First-principles data

At the rVV10 level, a two-dimensional crystal of WSSe (space group Pmma) (2 layers) shows an electron affinity of 4.01 eV. According to HLE17, a (001) surface slab of RbNaCdO₂ (about 7 Å thick (on the ordered crystal's own axes), with Tl for the outermost Rb) has an electron affinity of 2.69 eV. According to GGA-PBEsol, the Ba₂MgF₆ (101̄0) surface (space group P3̄m1) (14.9 Å film) has an electron affinity of 0.67 eV. According to HSE, a (100) surface slab of Cd₃Zn₂S₅ (about 8 Å thick ({110} on the underlying cubic axes)) has an electron affinity of 3.67 eV.